Calculated properties

## BiSnAu (P3m1, #156), lithium replacing tin, 1 of 9 replaced
MACE-MPA-0 (machine-learned potential) results
remark: doubtful: it relaxed to a cell whose proportions differ from the given one's by over 8%
substitutional energy: -0.29 eV

## (10-10) GaPt2Mg surface (P63/mmc, #194), 11.0 Å thick layer
HISS results
vacuum work function: 4.47 eV

## LaK2O6At (Fm-3m, #225)
GGA-PBEsol results
remark: without LO-TO splitting
ω_max(Γ): 694 cm⁻¹

## Tl2HgSiTe4 (I-42m), (001) surface, 7.0 Å film
r²SCAN results
remark: doubtful: it includes the strain energy of another functional's geometry
surface energy: 0.55 J m-2

## TaRu2In (Fm-3m)
PET-OMAD-S (machine-learned potential) results
ΔHf: -0.30 eV atom⁻¹

## Mg2Ba2AsPO (Cmcm, #63)
HSE results
cell volume per atom: 23.0 Å^3/atom

## Sn5Ge3Si4 (Pm, #6), phosphorus replacing tin (site 5 of 5), 1 of 10 replaced
HSE results
electronic density of states near the Fermi level (within about 0.4 eV): 0.150 states/eV per atom

## tantalum dioxide fluoride (TaO2F) (Ima2, #46), molybdenum replacing tantalum, 1 of 8 replaced
DD-r²SCANH results
remark: doubtful
calculated widest band gap in the vicinity of the Fermi level: 2.361 eV
total spin moment per cell: 1 μB
experimental value: undoped TaO2F (Pm-3m): optical gap 4.1 eV (powder, diffuse reflectance)

## Sn4ZnCo2 (R-3m, #166), neutral zinc on the cobalt site, simulation box of 28 atoms
GAM results
electronic density of states near the Fermi level (within about 0.4 eV): 0.486 states/eV per atom

## PdRh, (0001) slab, film thickness ca. 9 Å, {0001} surface in the underlying hexagonal setting, Ni substitution at the outermost Pd positions
GGA-PBEsol results
vacuum work function: 4.99 eV

## SnVHf2S8 (P2/m, #10), two-dimensional structure, layer number N = 1
HSE06+D3(BJ) results
remark: doubtful: it includes the strain energy of another functional's geometry
ΔHf: -1.20 eV atom⁻¹

## (001) scheelite-type europium(II) molybdate surface, 8.6 Å thick layer
HSE results
calculated band-gap energy: 0.69 eV

## CaCu2Al2 (I4/mmm), Ge substituting for Al, 1 in 10
r²SCAN results
substitutional energy: -0.08 eV

## ThOI2 (R3m)
r²SCAN+D3(BJ) results
harmonic mean of the directional hole effective masses: 0.526 m0

## Cr4ZrHf (F-43m, #216), neutral chromium on the hafnium site, simulation box of 24 atoms
DFT-LDA results
electronic density of states near the Fermi level (within about 0.4 eV): 0.857 states/eV per atom
spin polarization near the Fermi level: 7.31 %
total spin moment per cell: 0.329 μB
maximum site-projected spin moment: 1.367 μB

## MnMgC2O6 (R-3, #148), copper replacing manganese, 1 of 4 replaced
DSH results
remark: doubtful
calculated widest band gap in the vicinity of the Fermi level: 7.793 eV
calculated ε(lowest unoccupied) − ε(highest occupied): 7.793 eV
total spin moment per cell: 14 μB
maximum site-projected spin moment: 4.694 μB